compound, system, method, remark, ⁷¹Ga quadrupole coupling constant (C_Q) [MHz]
amorphous In-Ga-Zn oxide (In:Ga:Zn = 2:3:1), "Ga atom (bonded to 4 O at 1.82 to 1.91 Å), defect-free, quenched sample 5", LAK on r2SCAN geometries, "such values missed their lab check; a learned potential made the glass; the sign means little, as η is near 1", -21.1